First-principles data

We ran PBEsol + Landauer transport on the asymmetric 88° grain boundary (9 2 -1)/(-4 3 -19) in C11b WSi2 (remark: the same calculation in r2SCAN missed its lab check on pure metals' clean boundaries; a form of nearly equal energy has another resistance; sensitive to the cell, as the crystal has few channels) and found that its RA is 20.0 fΩ m², its mean probability of electron backscattering into the (9 2 -1) grain for incidence from that grain is 72.7 %, its mean probability of electron backscattering into the (-4 3 -19) grain for incidence from that grain is 77.8 % and its areal Landauer conductance is 0.03771 ×10¹⁵ S/m².